HISS gives a C dangling bond back-bonded to three Si atoms near the interface of SiO2 on the polar (0001) and (000-1) faces of 4H-SiC (0.8 Å into the 4H-SiC from interface 2, the C face, (000-1), of 4H-SiC against SiO2, total charge 0, reaction: C-H + H2O → C-OH + H2) (remark: one path at one site in one model; an end point may not be fully relaxed; more than one step, with one saddle converged; not checked against measurements) an energy of the transition state with respect to a lone neutral passivated site and a free H2O molecule of 5.68 eV.
HISS predicts that unsaturated Si bond on an Si atom bonded to one Ge, one O and one Si near the interface of HfO2/SiO2 on Si0.75Ge0.25(001) with the in-plane lattice constant of Si (0.6 Å into the Si0.75Ge0.25 from interface 1, the upper (001) face of Si0.75Ge0.25 against SiO2, total charge 0, reaction: Si-F + H2O → Si-OH + HF) (remark: one path at one site in one model; more than one step, with one saddle converged; not checked against measurements) has an energy of the transition state with respect to a lone neutral passivated site and a free H2O molecule of 1.83 eV.
HISS predicts that a Si dangling bond (backed by three Si, a model of the Pb1 centre) near the interface of Si4O5N2 on Si(001) (1.0 Å into the Si from interface 2, total charge 0, reaction: among the atoms of Si-F + H2O, a step that breaks Si-F and Si-O and forms Si-O and Si-F) (remark: one path at one site in one model; a more direct path may be much lower; not checked against measurements) has an energy of the transition state with respect to a lone neutral passivated site and a free H2O molecule of 2.35 eV.